First-principles data

NiAl (space group Pm-3m), in compression along [100], other stresses relaxed; DFT-r2SCAN (remark: past the first instability in r2SCAN); lateral strain in the [010] direction at 10% axial compression 4.0 %
cubic GaN (gallium nitride) (space group F4̄3m, no. 216), under uniaxial tension along [110], all other stress components relaxed; DFT-r2SCAN; lateral strain ε_lat normal to the plane containing the load axis and [001] at 15% longitudinal tensile strain 1.5 %; lateral strain ε_lat normal to the plane containing the load axis and [001] at 17.5% longitudinal tensile strain 1.8 %; lateral strain ε_lat normal to the plane containing the load axis and [001] at 20% longitudinal tensile strain 2.0 %; lateral strain ε_lat normal to the plane containing the load axis and [001] at 22.5% longitudinal tensile strain 2.0 %; lateral strain ε_lat normal to the plane containing the load axis and [001] at 25% longitudinal tensile strain 2.0 %; lateral strain ε_lat normal to the plane containing the load axis and [001] at 27.5% longitudinal tensile strain 1.8 %
cubic FeAl (iron monoaluminide) (space group Pm3̄m, no. 221), under uniaxial tension along [110], all other stress components relaxed; DFT-r2SCAN (remark: a lower, probably false magnetic state was set aside; run without spin, though a magnetic state lies lower at the highest stress; past the first instability in r2SCAN); transverse strain ε_[001] under an applied tensile strain of 7.5% -3.1 %; transverse strain ε_[001] under an applied tensile strain of 10% -3.7 %; transverse strain ε_[001] under an applied tensile strain of 12.5% -4.1 %; transverse strain ε_[001] under an applied tensile strain of 15% -4.4 %; transverse strain ε_[001] under an applied tensile strain of 17.5% -4.8 %; transverse strain ε_[001] under an applied tensile strain of 20% -5.0 %
TiN (titanium nitride) (space group Fm3̄m, no. 225), ordered substitutional alloy with Ir occupying 1/8 of the Ti sites, neutral Ti7IrN8 cell of symmetry Fm-3m, in tension along [100], other stresses relaxed; DFT-r2SCAN; transverse strain ε_[010] under an applied tensile strain of 12.5% -2.8 %; transverse strain ε_[010] under an applied tensile strain of 15% -3.1 %; transverse strain ε_[010] under an applied tensile strain of 17.5% -3.3 %; transverse strain ε_[010] under an applied tensile strain of 20% -3.5 %; transverse strain ε_[010] under an applied tensile strain of 22.5% -3.8 %; transverse strain ε_[010] under an applied tensile strain of 25% -4.0 %
cubic ZrN (zirconium nitride) (space group Fm3̄m, no. 225), under uniaxial compression along [100], all other stress components relaxed; DFT-r2SCAN; transverse strain perpendicular to the loading direction and to [010] at 0.8% compressive strain 0.1 %; transverse strain perpendicular to the loading direction and to [010] at 2% compressive strain 0.4 %; transverse strain perpendicular to the loading direction and to [010] at 4% compressive strain 0.8 %; transverse strain perpendicular to the loading direction and to [010] at 6% compressive strain 1.2 %; transverse strain perpendicular to the loading direction and to [010] at 8% compressive strain 1.6 %; transverse strain perpendicular to the loading direction and to [010] at 10% compressive strain 2.2 %
cubic RuSi (ruthenium monosilicide) (space group Pm3̄m, no. 221), under uniaxial tension along [211], all other stress components relaxed; DFT-r2SCAN (remark: past the first instability in r2SCAN); lateral strain ε_lat normal to the plane containing the load axis and [011̄] at 7.5% longitudinal tensile strain -2.2 %; lateral strain ε_lat normal to the plane containing the load axis and [011̄] at 10% longitudinal tensile strain -2.7 %; lateral strain ε_lat normal to the plane containing the load axis and [011̄] at 12.5% longitudinal tensile strain -3.0 %; lateral strain ε_lat normal to the plane containing the load axis and [011̄] at 15% longitudinal tensile strain -3.3 %; lateral strain ε_lat normal to the plane containing the load axis and [011̄] at 17.5% longitudinal tensile strain -3.7 %; lateral strain ε_lat normal to the plane containing the load axis and [011̄] at 20% longitudinal tensile strain -4.0 %
orthorhombic PdSi (palladium monosilicide) (space group Pnma, no. 62), isostructural with MnP, axes chosen so that b < a < c, pulled parallel to [010], only the axial stress nonzero; DFT-r2SCAN (remark: past the first instability in r2SCAN); lateral strain ε_lat normal to the plane containing the load axis and [100] at 15% longitudinal tensile strain -7.1 %; lateral strain ε_lat normal to the plane containing the load axis and [100] at 17.5% longitudinal tensile strain -8.7 %; lateral strain ε_lat normal to the plane containing the load axis and [100] at 20% longitudinal tensile strain -10.6 %; lateral strain ε_lat normal to the plane containing the load axis and [100] at 21.2% longitudinal tensile strain -11.6 %; lateral strain ε_lat normal to the plane containing the load axis and [100] at 22.5% longitudinal tensile strain -12.8 %
TiO2 (space group I41/amd), anatase structure, in tension along [001], other stresses relaxed; DFT-r2SCAN; lateral strain ε_lat normal to the plane containing the load axis and [100] at 15% longitudinal tensile strain -4.4 %